Computed values

PET-OMat-S (machine-learned potential) run on MoSi2-type Cr₂Al, vanadium at the Cr position, 1/18 substitution finished: energy of substitution = -0.08 eV
SevenNet-0 (machine-learned potential) run on Ba₃Hf₂InO₉ (#164), Ca_Ba defect (site 1 of 2), 1/6 substitution finished: energy of substitution = 0.43 eV
r²SCAN+rVV10 run on ZrNb₂CN₂ (#164), Pb_Zr defect, 1/4 substitution finished: energy of substitution = 6.64 eV
r2SCAN meta-GGA run on Ca₂Zn₂In (#127), Sn_In defect, 1/6 substitution (remark: doubtful) finished: energy of substitution = -0.22 eV